* NaCd₄As₃ (space group R3̄m), Ga_Cd defect (4-fold site), 1/16 substitution: DFT (r2SCAN) a-axis length 4.491 Å, unit-cell edge length c 33.51 Å, average distance from the dopant site to its 4 nearest neighbors 2.581 Å, relative change in volume per atom -0.423 %
* (1 0 0)-oriented YRhNiB₂C surface (space group I4̄m2), 3.6 Å thick: hybrid DFT (HSE06) electron work function 3.98 eV
* Cr6MnFe (space group P4/mmm), Pt substituting for Fe, 1 in 4: DFT-PBEsol (remark: doubtful) average DOS within approximately ±0.4 eV of the Fermi level 1.160 states/eV per atom, spin polarisation near the Fermi level 23.32 %, net μ_spin per cell 9.16 μ_B, max. atomic spin moment m_s 1.337 μ_B
* PtCu (space group I4₁/amd), V_Pt⁰ defect, supercell of 32 atoms, under platinum-rich conditions: r²SCAN+D3(BJ)-ATM formation energy 1.17 eV
* MoSiC2 (space group P-4m2): MACE-MPA-0 (machine-learned potential) Voigt–Reuss–Hill shear modulus 68.82 GPa, E_Hill 179.6 GPa, elastic modulus C11 282.8 GPa, elastic modulus C12 45.39 GPa, elastic modulus C13 111.6 GPa, elastic modulus C33 290.9 GPa
* Li₂BaMnV₂O₈ (space group P3̄), Liᵢ⁰ defect, relative to the pure elements, supercell of 42 atoms: hybrid DFT (HSE06) formation energy -0.29 eV
* Ti3Fe5RuGe3 (space group Imm2): DFT (LDA) (remark: doubtful: it includes the strain energy of another functional's geometry) E_f -0.64 eV atom⁻¹
* beta-zinc molybdate, Ge_O defect (2-fold site), dopant: Ge, 6.25%: PBEsol+DMFT largest persistent d-electron local moment in the paramagnet 1.791 μ_B, max. instantaneous d moment 2.192 μ_B